Calculated properties

Sc2F3Br3 (R3) by PBE+D3(BJ) → lowest optical phonon at the zone centre (negative if imaginary) 57.60 cm⁻¹, mean electronic relative permittivity 3.304, long-wavelength refractive index (mean over directions) 1.818, birefringence (extraordinary less ordinary index) -0.301
SnGe2Te3 (P4/mmm), under 6 GPa by DFT (r2SCAN) → volume 25.9 Å³ per atom
PbHgS2 (P3m1) by HSE06@PBE → theoretical band gap 1.44 eV
Sc5N4P (C2/m) by DFT (PBE) → density of states within about 0.2 eV of the Fermi level 0.096 states/eV per atom